Q: What does r²SCAN+rVV10 give for MoCl5 adsorbed on a full inhibitor layer of phenylphosphonic acid (bound by PhPO3H2 → PC6H6O3* + ½ H2; 4.5 per nm²), less one molecule per cell, on clean TiN(100) surface (1.78 nm² surface unit cell) (remark: the adsorbed precursor is ionized, so this holds only at about one per cell)?
A: The nearest-neighbor distance from the molecule's Cl to inhibitor H is 2.51 Å, the height of the precursor Mo atom above the topmost heavy atom of the undisturbed layer is 1.8 Å and the sum of the Bader net atomic charges over the adsorbed molecule is -0.86 e.

Q: What does r²SCAN+rVV10 give for HfCl4 adsorbed on a full inhibitor layer of aniline (bound by aniline → C6H6N* + ½ H2; 3.5 per nm²), less one molecule per cell, on W(110), with half a layer of O in threefold hollows (2×1) (1.70 nm² cell) (remark: the inhibitors move aside, over an unknown barrier)?
A: The nearest-neighbor distance from the molecule's Cl to inhibitor H is 2.32 Å, the minimum interatomic distance between Hf of the adsorbed molecule and O of the substrate surface is 2.09 Å, the height of the precursor Hf atom above the topmost heavy atom of the undisturbed layer is -1.8 Å and the sum of the Bader net atomic charges over the adsorbed molecule is -0.07 e.